* Ni2AuInBi (space group P3m1): DFT (PBEsol) density of states within about 0.2 eV of the Fermi level 0.381 states/eV per atom, shear modulus (Hill average) 37.04 GPa, Young's modulus (Hill average) 100.3 GPa, elastic constant C11 167.4 GPa, elastic constant C12 104.8 GPa, elastic constant C13 84.31 GPa
* FeB-type manganese monoboride (space group Pnma, #62), (0 0 1) face, 6.1 Å thick: DFT (r2SCAN) density of states within about 0.2 eV of the Fermi level 0.569 states/eV per atom, spin polarisation near the Fermi level -14.72 %, largest spin moment on one atom 3.270 μB
* beta-tin (space group I4$_{1}$/amd, #141), (0 0 1) face, 12.1 Å thick: DFT (PBE) density of states within about 0.2 eV of the Fermi level 0.540 states/eV per atom
* TaWS4 (space group Cm), sheet, 1 layer: rev-vdW-DF2 density of states within about 0.2 eV of the Fermi level 0.386 states/eV per atom